{"compound": "Ti3Ru4Si", "space_group": "Im-3m", "method": "r2SCAN", "density [g/cm³]": 8.66, "energy above competing phases [meV/atom]": 19, "cohesive energy [eV/atom]": 6.37, "states at Fermi level [per eV per atom]": 0.11}